First-principles data

crystal & symmetry & case & theory & remark & formation energy with Fermi level in mid gap [eV] \\
\hline
GaAlP2 & R3m & C on P's site, site 3a at 0 0 0.12, in the growth that favours it most & r2SCAN with HSE06 band edges & - & 1.03 \\
CrVO4-type InO$_4$P & - & zinc at the indium position, under the most favorable growth conditions for the defect & r2SCAN with HSE06 band edges & further charges may be stable & 0.64 \\
monoclinic B$_3$Ca$_4$LaO$_{10}$ & #8 & calcium vacancy, Wyckoff position 4b at (0.13, 0.32, 0.34), most favourable chemical potential limit for the defect & r2SCAN with HSE06 band edges & further charges may be stable & 0.56 \\
monoclinic Ag$_2$O$_3$S & #14 & sodium at the silver position, Wyckoff site 4e at 0.07, 0.02, 0.2, growth conditions giving the lowest defect formation energy & r2SCAN with HSE06 band edges & - & 0.74 \\